MnB in Cmcm
functional: r²SCAN
ρ$_{calc}$: 6.54 g/cc
energy above the convex hull of competing phases: 11 meV atom⁻¹
cohesive energy per atom: 5.17 eV atom⁻¹
DOS at the Fermi level: 0.31 per eV per atom
expt.: MnB (Pnma): density = 6.2 g/cm³ (288 K)

FeCo5Ge6 in Cmmm
functional: r²SCAN
ρ$_{calc}$: 7.90 g/cc
energy above the convex hull of competing phases: 86 meV atom⁻¹
cohesive energy per atom: 4.33 eV atom⁻¹
DOS at the Fermi level: 0.34 per eV per atom

LuCdAl in P-3m1
functional: r²SCAN
ρ$_{calc}$: 8.01 g/cc
energy above the convex hull of competing phases: 71 meV atom⁻¹
cohesive energy per atom: 3.34 eV atom⁻¹
DOS at the Fermi level: 0.56 per eV per atom

Ni$_3$In$_2$ in P6$_3$/mmc
functional: r²SCAN
ρ$_{calc}$: 8.93 g/cc
energy above the convex hull of competing phases: 22 meV atom⁻¹
cohesive energy per atom: 3.91 eV atom⁻¹
DOS at the Fermi level: 0.28 per eV per atom